Simulation summary

r2SCAN+D3(BJ) predicts that monoclinic NaLiZnO2 in C2/m, #12 has a mean atomic volume of 11.2 Å³/atom.

r2SCAN gives the (001) surface of CaCo4In6 in I-42m (9.5 Å film) an average nearest-neighbour interatomic distance of 2.605 Å, a film thickness measured between the outermost atomic centers of 9.155 Å and a min. internuclear distance of 2.313 Å.

r2SCAN gives tetragonal Sr4Rh2Au2CN in I4/mmm, #139 an incompressibility of 71 GPa.

PBEsol predicts that Sr4O2TeSe in Amm2 has a formation energy of -2.26 eV per atom.